Relaxed structures from a DFT study of N on O's site near the interface of amorphous HfO2 on amorphous InGa3Zn2O8

They can include metastable forms and reference structures, such as a clean host or a free molecule. Learned potentials proposed many of the starting structures, and made any amorphous part.

A periodic cell (Ga60Hf80In20NO319Zn40, charge +4, net moment 1 μB), relaxed in HSE06:
520
Lattice="11 11 0 -11 11 0 0 0 25.96" pbc="T T T"
O -4.707 8.371 0.044
Ga 0.842 15.881 0.142
Ga 0.866 4.834 0.224
O 0.594 12.311 0.343
O 0.607 1.318 0.381
Ga -9.201 9.343 0.527
Ga 1.831 9.295 0.596
O -6.683 10.979 0.627
O 4.511 5.713 0.694
O 4.28 10.973 0.68
O 4.494 16.752 0.697
O 0.613 18.955 0.684
O 0.635 7.928 0.802
O 3.493 8.436 0.924
O -7.553 8.466 0.898
O -0.762 16.85 0.879
O -0.743 5.796 0.991
Zn -6.25 12.888 0.968
Zn 4.743 12.893 0.995
In -1.274 2.43 1.121
In -1.273 13.421 1.073
O 7.677 9.941 1.301
O -3.344 9.971 1.377
O -3.798 16.856 1.638
O 1.843 5.473 1.708
O -3.826 5.849 1.738
Zn 7.264 11.836 1.709
Zn -3.747 11.87 1.73
O 1.797 16.484 1.654
Zn -3.937 7.947 1.837
Zn 7.092 7.949 1.79
In 9.748 9.829 1.839
In -1.261 9.826 1.893
O -10.034 10.315 1.903
O 1.009 10.329 1.933
Ga -6.514 9.762 2.075
Ga 4.511 9.759 2.115
Ga -9.62 12.268 2.123
Ga 1.375 12.262 2.108
O -4.803 13.617 2.122
Zn -5.28 15.579 2.054
Zn 5.713 15.56 2.122
O -7.866 13.001 2.157
O 3.121 13.008 2.16
O 6.201 13.598 2.15
Ga 0.471 17.767 2.211
Ga 0.528 6.738 2.308
O -1.957 7.777 2.337
O -1.925 18.797 2.315
O 0.577 3.006 2.4
O 0.564 13.988 2.37
In 3.428 17.753 2.441
In 3.473 6.753 2.466
O 9.307 11.848 2.485
O -1.668 11.869 2.48
O -2.126 14.706 2.509
Ga -2.113 16.582 2.495
O -2.124 3.698 2.568
Ga -2.103 5.574 2.558
Zn 2.638 3.813 2.707
Zn 2.599 14.826 2.674
O -5.814 8.057 2.86
O 5.239 8.057 2.868
O -5.268 11.042 2.995
O 5.773 11.035 2.992
O 1.668 18.833 3.115
O 1.723 7.848 3.163
O 4.205 15.898 3.346
O 4.253 4.898 3.358
O -7.713 10.155 3.412
O 3.334 10.161 3.469
O -0.432 16.761 3.497
O -0.4 5.763 3.579
Zn 7.542 13.832 3.642
Zn -3.455 13.861 3.601
Ga -9.532 9.633 3.704
Ga 1.502 9.658 3.729
Zn -6.983 11.982 3.679
Zn 4.041 12.008 3.685
Ga 0.186 4.042 3.909
Ga 0.159 15.048 3.855
O -0.725 9.635 4.006
O -9.845 11.72 4.04
O -0.712 20.636 3.991
O 1.162 11.729 4.061
O -2.86 17.061 4.231
O -2.808 6.035 4.312
In -1.953 7.937 4.503
Ga -4.274 10.612 4.454
Ga 6.753 10.639 4.473
In -0.92 11.795 4.507
In 10.078 11.782 4.503
O 1.883 15.25 4.548
In -1.941 18.937 4.466
O 1.925 4.254 4.572
Ga -5.574 7.838 4.7
Ga 5.479 7.86 4.717
O -3.918 8.847 4.651
O 7.112 8.875 4.674
O 3.489 6.879 4.861
O -2.99 11.924 4.929
O 3.449 17.867 4.868
O -0.737 2.924 5.037
O 8.024 11.954 4.954
O -0.758 13.96 5.017
O -4.395 14.557 5.071
O 6.601 14.554 5.103
Ga 3.453 16.018 5.148
Ga 3.489 5.04 5.154
O -7.322 12.902 5.271
O 3.695 12.957 5.261
Ga -3.789 16.19 5.51
Ga -3.776 5.173 5.571
O 1.622 9.306 5.583
O 1.614 20.302 5.568
O -5.106 6.412 5.715
O 5.892 6.422 5.736
O -5.131 11.179 5.983
O 5.881 11.223 5.978
In -9.105 12.179 5.99
In 1.924 12.223 5.994
Ga 2.785 8.033 6.076
Zn -5.931 13.861 6.115
Ga 2.741 19.002 6.104
Zn 5.087 13.864 6.183
O -6.443 8.659 6.322
O 4.594 8.663 6.342
O -1.274 18.881 6.424
O -0.196 0.316 6.547
O -1.266 7.875 6.463
O -0.183 11.296 6.543
Zn -0.007 20.315 6.64
Zn 0.023 9.295 6.683
Ga -3.564 12.056 6.738
Ga -0.536 3.33 6.808
O 4.106 4.492 6.834
Ga 7.466 12.064 6.781
Ga -0.517 14.404 6.777
O 4.08 15.496 6.826
Ga -6.279 10.332 7.106
Ga 4.763 10.35 7.103
O -0.478 5.099 7.225
O -3.068 16.199 7.229
O 1.098 2.612 7.287
O -3.064 5.163 7.302
O 1.061 13.602 7.299
O -0.478 16.13 7.324
Zn -5.342 7.223 7.402
O -7.981 10.983 7.405
O 3.062 11 7.368
Zn 5.66 7.192 7.451
O -4.684 13.297 7.531
O -1.896 13.319 7.515
O -1.881 2.287 7.617
Ga -1.859 6.568 7.612
O 6.348 13.287 7.598
Ga -1.907 17.63 7.606
O 2.096 7.39 7.656
O 2.034 18.441 7.702
O 8.321 10.723 7.801
O -2.688 10.758 7.802
Zn 0.972 5.86 8.053
Ga -1.073 11.672 8.139
O -3.59 7.615 8.244
Ga 9.934 11.578 8.229
O 7.392 7.625 8.255
Zn 0.901 16.923 8.28
O 0.491 9.741 8.649
O -5.22 10.335 8.603
O 5.799 10.375 8.603
In -3.287 14.596 8.57
In -3.278 3.567 8.705
Ga 4.237 4.607 8.748
Ga 4.272 15.653 8.747
O 0.361 20.863 8.659
Ga -3.508 9.384 8.847
O -6.431 6.616 8.879
Ga 7.422 9.386 8.869
Ga -8.811 10.284 8.906
Ga 2.246 10.341 8.879
Zn 1.831 2.451 8.976
O 4.555 6.585 8.96
Zn 1.836 13.661 8.986
Zn -5.459 12.443 9.128
O -0.763 6.846 9.196
Zn 5.534 12.438 9.197
O -7.211 13.834 9.209
O 3.821 13.877 9.172
O -0.839 17.948 9.19
O 2.345 5.38 9.427
Ga 2.839 7.368 9.4
Ga 2.861 18.369 9.426
O -7.514 9.141 9.538
O 3.472 9.142 9.559
O -4.949 15.544 9.621
O 6.064 15.612 9.594
O 2.358 16.491 9.595
Ga -0.204 8.641 9.985
O -8.95 11.714 10.023
O 2.042 11.789 9.953
O -1.002 11.985 9.963
O -3.736 12.976 9.971
Ga -0.314 19.742 10.017
O -1.974 9.28 10.111
O 9.905 11.962 10.071
O 7.185 13.051 10.145
In -4.607 6.622 10.151
O 8.891 9.324 10.156
In 6.276 6.564 10.302
O -2.169 15.186 10.362
O -2.113 4.155 10.521
O -4.508 8.819 10.491
O 6.353 8.781 10.542
O 0.938 2.996 10.649
O 1.389 7.762 10.627
Ga -6.097 9.852 10.611
Ga -1.495 16.899 10.616
O 1.323 18.899 10.561
Ga -1.381 5.853 10.684
O 1.107 14.178 10.69
Ga 4.797 9.821 10.759
O 4.87 11.637 10.812
O -6.039 11.675 10.779
Ga -2.598 11.887 10.903
Ga 1.713 4.604 11.016
Ga 8.313 11.916 11.037
Zn 0.561 11.476 11.088
Zn 0.526 0.537 11.168
O -2.793 6.839 11.204
In -7.536 12.96 11.21
In 3.397 13.001 11.184
O -2.886 17.852 11.222
Zn -3.812 14.444 11.335
Ga 1.827 15.819 11.357
Zn 7.202 14.488 11.605
O -0.045 16.367 11.588
O 3.385 4.053 11.673
O 0.118 5.33 11.657
Ga -2.966 8.758 11.666
Ga 7.899 8.809 11.701
O 3.494 15.022 11.71
O -5.86 6.635 11.815
O 0.219 9.652 11.849
O 0.097 20.687 11.835
In -0.697 14.153 11.898
In -0.758 3.119 12.074
O 5.21 6.461 12.069
O -3.136 10.65 12.156
O -6.514 9.327 12.309
O 7.747 10.692 12.274
O 4.327 9.254 12.435
O -2.541 13.078 12.36
Ga 1.107 19.098 12.441
Ga 1.221 8.117 12.516
O 8.363 13.106 12.541
Ga 4.702 16.062 12.516
Ga 3.931 5.407 12.726
O 0.106 12.376 12.768
O 2.038 17.362 12.797
O 0.05 1.343 12.919
O -8.136 11.969 12.895
O 2.324 6.471 12.968
O 2.918 12.05 12.96
O 6.134 15.062 13.036
Zn -5.309 8.027 13.075
N -4.679 14.468 13.129
Zn 5.615 8.007 13.244
O -0.341 7.398 13.305
O 1.191 14.794 13.317
O -0.472 18.505 13.302
O -3.405 8.289 13.385
O 7.497 8.304 13.395
O 1.315 3.718 13.458
Zn -7.569 10.202 13.536
Zn 10.394 10.442 13.481
Zn -0.432 10.538 13.452
O -1.466 15.268 13.587
Zn 3.42 10.283 13.712
O -5.074 13.318 13.688
Hf 0.107 16.582 13.707
O -1.299 4.292 13.753
Hf 0.305 5.531 13.824
Hf -3.396 11.783 13.916
O 2.049 19.639 14.042
Hf 1.676 1.939 14.144
Hf 7.528 11.873 14.134
Hf 1.635 13.029 14.096
O -4.293 15.291 14.082
O 1.988 8.736 14.199
O 4.173 16.294 14.341
Zn -2.04 7.556 14.506
Zn -2.147 18.647 14.509
O 4.169 5.314 14.553
O -1.877 10.798 14.719
Hf 3.037 17.934 14.692
O 8.99 10.73 14.836
Hf 3.112 7.134 14.937
O -6.115 7.968 14.866
O 5.912 13.058 14.854
O 0.711 11.16 15.016
O 4.909 8.017 15.07
O -10.458 10.785 15.074
O -4.868 10.828 15.075
Hf 5.529 15.006 15.102
O -2.48 13.205 15.233
O 6.161 10.655 15.268
O 8.69 13.205 15.343
O 1.39 16.817 15.333
O -1.287 17.018 15.315
O 1.59 5.785 15.404
O -7.776 10.566 15.429
O -7.575 13.49 15.367
O 3.303 13.559 15.421
Hf -2.415 15.23 15.371
O -1.064 6.069 15.508
O -3.873 5.13 15.606
O 3.278 10.668 15.608
Hf -5.932 14.802 15.625
Hf -2.024 4.227 15.729
O 0.603 13.514 15.874
O 0.823 2.088 15.977
Hf -0.917 12.106 16.1
Hf -0.894 0.936 16.156
O 7.846 7.92 16.236
O -3.084 8.245 16.151
Hf -4.93 8.896 16.173
Hf 4.71 11.946 16.193
Hf 1.556 20.438 16.174
Hf 1.386 9.675 16.299
Hf -6.382 11.7 16.292
O -4.127 15.857 16.424
Hf 6.128 9.014 16.46
O 2.776 18.771 16.561
O 2.578 7.893 16.728
O -0.101 8.148 16.712
O -0.121 19.017 16.718
O -5.155 13.248 16.775
O -0.209 4.155 16.916
Hf 0.112 16.994 16.89
Hf 0.462 6.193 17.017
O -1.122 15.265 16.989
Hf 2.138 14.021 17.106
O 5.259 15.099 17.105
Hf 2.089 3.132 17.255
O -0.476 10.517 17.308
O -6.836 15.154 17.324
O 10.177 10.427 17.545
O -5.508 7.506 17.589
O -5.654 10.311 17.618
O -2.638 4.377 17.684
O 5.309 7.484 17.718
O 6.092 12.342 17.664
Hf -4.181 5.738 17.816
Hf -1.828 8.653 17.762
O 1.75 15.822 17.833
Hf -1.892 19.605 17.753
O -1.381 1.86 17.949
O 7.465 9.777 17.95
O 4.899 10.006 17.872
O -8.698 10.079 17.87
O -7.47 12.669 17.854
O -1.482 12.792 17.926
O 3.624 12.874 17.892
O 2.201 10.18 18.002
Hf -4.395 17.041 17.984
O 1.883 5.011 18.071
O -2.961 10.275 18.241
Hf -7.442 8.057 18.482
Hf 3.507 8.367 18.53
O 1.175 13.032 18.529
O -2.77 7.026 18.644
O -2.735 17.847 18.637
O 1.242 2.056 18.703
Hf -5.866 13.927 18.791
Hf 5.374 13.926 18.841
Hf -0.931 3.712 18.853
O -0.38 5.928 18.889
Hf -0.711 14.502 18.909
O -0.252 16.754 18.907
O 1.548 7.785 19.155
O 1.647 18.653 19.153
Hf 6.394 11.037 19.271
Hf -1.153 11.253 19.258
Hf 10.016 11.455 19.348
O -5.095 15.824 19.318
Hf -8.324 11.506 19.357
Hf 2.682 11.636 19.378
O 6.073 15.902 19.417
Hf -4.479 11.03 19.516
O 3.721 17.299 19.474
O -0.932 8.98 19.564
O -4.119 13.157 19.614
O -0.985 19.416 19.563
O 3.697 6.608 19.709
O -2.256 15.404 19.833
Hf 1.653 5.861 19.936
O -6.32 12.022 19.936
O 6.966 13.178 19.885
Hf 1.689 16.679 19.871
O -7.372 9.466 19.97
O 4.665 12.014 20.033
O -10.211 10.74 20.057
O -2.202 4.53 20.189
O 3.222 9.626 20.209
O 8.327 10.84 20.177
O 0.702 11.015 20.222
O 0.595 4.102 20.368
O -1.114 13.052 20.401
O -6.923 14.478 20.415
O 4.216 14.47 20.422
O 0.711 14.904 20.387
Hf -1.595 17.37 20.39
O -1.086 2.124 20.502
Hf -1.611 6.448 20.495
O -2.707 11.106 20.594
Hf 0.744 19.769 20.613
Hf 0.89 8.994 20.672
O 6.12 9.735 20.942
O -4.776 9.765 21.027
Hf 4.586 5.368 21.173
O -8.644 12.593 21.167
O 2.401 12.674 21.174
Hf -3.349 14.275 21.233
Hf 4.687 16.341 21.163
O 0.274 6.935 21.291
O 0.305 17.756 21.29
O -2.92 18.621 21.319
O -2.893 7.71 21.376
Hf 7.65 14.308 21.393
Hf 0.603 2.461 21.526
Hf 0.531 13.168 21.545
O 2.629 16.67 21.675
O 2.539 5.628 21.753
Hf 8.048 9.58 21.827
O -4.461 15.878 21.825
O -5.715 7.204 21.943
Hf -6.601 9.073 21.865
Hf 4.349 9.083 21.928
O -0.779 20.54 21.916
O -4.419 4.92 21.976
O 5.257 7.173 22.009
Hf -2.793 9.641 21.987
Hf -6.816 13.061 22.038
Hf 4.236 13.05 22.045
O 2.283 19.479 22.03
O -0.667 9.54 22.081
O 2.262 8.473 22.206
O -2.008 16.391 22.211
O -1.945 5.598 22.426
O -4.781 13.167 22.399
O -6.774 10.998 22.499
O 4.247 10.997 22.566
O 6.235 13.185 22.555
O -2.338 13.757 22.904
O -6.816 15.011 22.883
O 4.201 15.02 22.886
Hf -3.83 17.595 22.867
O -2.306 2.819 23.04
Hf -3.78 6.664 22.956
Hf 1.587 6.789 23.132
O 0.413 14.41 23.113
Hf 1.654 17.805 23.056
O 0.391 0.974 23.218
O 0.466 3.525 23.175
O 0.489 11.897 23.256
O 7.191 8.637 23.479
O 8.625 10.723 23.495
O -3.753 8.681 23.573
O -2.261 10.738 23.665
Hf -1.375 15.358 23.84
Hf -0.375 21.204 23.751
Hf -0.254 10.159 23.938
O 0.307 19.242 23.884
Hf -1.387 4.418 23.978
O 0.28 8.188 24.039
O -6.726 8.935 24.003
O 4.288 8.94 24.043
O -7.847 12.734 24.007
O 3.164 12.724 24.062
O 5.804 5.937 24.432
O 3.102 6.375 24.392
Hf -3.904 13.16 24.359
O 0.31 16.793 24.419
O 3.11 17.393 24.37
O -5.203 5.989 24.453
Hf -7.086 10.873 24.542
Hf 7.096 13.198 24.466
O -2.424 17.409 24.512
O 0.293 5.791 24.559
Hf 3.91 10.875 24.598
O -4.922 11.288 24.63
Hf 1.242 2.183 24.673
O -2.473 6.456 24.695
O 6.061 11.297 24.719
Hf 1.256 13.224 24.663
Hf 4.123 4.471 24.8
Hf 4.132 15.507 24.794
O -9.081 10.31 24.944
O 1.9 10.236 24.989
O -2.988 14.876 25.018
Hf 7.472 9.924 25.148
O -2.996 3.909 25.155
Hf -3.508 9.972 25.236
O -5.597 13.975 25.344
Hf -0.807 18.358 25.32
Hf 4.649 7.438 25.356
Hf -6.366 7.479 25.369
O 5.389 14.015 25.409
O 2.309 14.865 25.439
O 2.32 3.818 25.485
Hf -0.832 7.338 25.492
O -0.346 14.511 25.517
O -1.41 20.38 25.495
O -0.333 3.484 25.561
O -1.378 9.383 25.654
Zn -3.751 16.476 25.743
Zn -3.826 5.497 25.834
O 6.335 8.315 25.942
O -2.84 12.273 25.9
O 8.216 12.261 25.904
